Calculated properties

| formula | space group | system | experimental value | functional | calculated Eg (direct) [eV] |
|---|---|---|---|---|---|
| SnSb2Te4 | R-3m | - | - | vdW-DF-C09 | 0.269 |
| In2PAs | Pm | under biaxial strain of +2.4% in the (001) plane | - | mBJ | 0.708 |
| bixbyite diindium trioxide | - | +1.5% biaxial strain parallel to (111), zero out-of-plane strain | unstrained In2O3 (bixbyite, Ia-3): band gap 2.9 eV (direct) | DFT-HSE06 | 2.380 |
| LaAlTeSe | Pm | -0.75% uniaxial strain along [010] | - | DFT-PBEsol | 0.611 |